Calculated properties

Q: What does HSE06 give for CaBi2O6 (P-31m) (-0.5% biaxial strain in the (0001) plane)?
A: The a is 5.476 angstrom, the c is 5.071 angstrom, the ρ_calc is 6.987 g/cc, the mean NN distance is 2.127 angstrom, the min. Ca–1NN distance is 2.422 angstrom and the largest Ca–ligand distance in the first coordination shell is 2.422 angstrom.

Q: What does GGA-PBEsol give for Ni2NbCd (P4/mmm)?
A: The formation energy from the elements is -0.09 eV per atom.

Q: What does DD-r2SCANH give for open-framework elemental silicon (Si24) (+1.6% axial strain in the [010] direction)?
A: The computed bandgap is 1.13 eV.
As measured, unstrained Si (open-framework Si24, Cmcm) has a band gap of 1.3 eV (quasidirect).

Task: estimate the GGA-PBEsol result for L12 CrNi3 (Pm-3m) (-1% uniaxial strain along [001]).
Answer: lowest Γ-point phonon frequency excluding acoustic modes (imaginary reported as negative) 215.8 1/cm